Computed values

## initially clean asymmetric-dimer Si(100)-p(2×2) with HBr added to a coverage of 6.8 × 10¹⁴ cm⁻², recoil ejection of SiBr3(SiH) from the surface, SiBr3(SiH) group with 2 Si–Si bonds to the solid and its Si at 3.10 Å below the outermost atom, launched as a whole with 7.341 eV along the outward normal, 1.18 nm² surface cell, T = 0 K, single trajectory
r²SCAN molecular dynamics results
rise of the SiBr3(SiH) (at 453.15 fs): 3.50 Å
rise of the SiBr3(SiH) (at 614.63 fs): 4.00 Å